Computed values

LaFeMnSi2 (I-4m2) was studied in DFT (LDA) (remark: doubtful: it includes the strain energy of another functional's geometry), where its E_f equals -0.49 eV/atom.
Within rMS-RPBEl, tetragonal YTiPt (P4/nmm) is found to have an E_f of -0.88 eV/atom.
monoclinic NaSbO2 (sodium metaantimonite) (C2/c) was studied in DFT-HSE06, where its E_f equals -1.52 eV/atom.
monoclinic ordered Cd0.25Hg0.75Te0.25Se0.75 (Cm) was studied in MS2 (remark: doubtful: it includes the strain energy of another functional's geometry), where its E_f equals -0.25 eV/atom.